Computed values

amorphous HfO2 on monolayer MoS2, O vacancy (charge +2; 4.2 Å into the amorphous HfO2 from the interface; nearest its centre are O at 1.8 Å, Hf at 2.3 Å and Hf at 2.4 Å) in a stack by PBEsol on HSE06+D3(BJ) geometries (remark: atoms' shifts narrowly missed their lab check; one small model of the interface) => defect-induced initial-state Hf 4f core-level shift for one atom 3.5 Å from the defect center 0.20 eV, defect-induced initial-state O 1s core-level shift for one atom 3.6 Å from the defect center 0.19 eV
monoclinic HfO2(001) between TiN(111) electrodes, O vacancy (0.9 Å outside the electrode's outer plane; nearest its centre are Hf at 1.8 Å, Ti at 1.9 Å and Ti at 2.0 Å) in a stack by PBEsol on r2SCAN geometries (remark: atoms' shifts narrowly missed their lab check; one small model of the interface) => defect-induced initial-state Hf 4f core-level shift for one atom 1.8 Å from the defect center 0.21 eV, defect-induced initial-state Ti 2p core-level shift for one atom 1.9 Å from the defect center -0.19 eV, defect-induced initial-state Ti 2p core-level shift for one atom 2.0 Å from the defect center -0.46 eV, defect-induced initial-state Ti 2p core-level shift for one atom 2.2 Å from the defect center -0.34 eV, defect-induced initial-state O 1s core-level shift for one atom 2.4 Å from the defect center 0.24 eV, defect-induced initial-state N 1s core-level shift for one atom 2.6 Å from the defect center 0.03 eV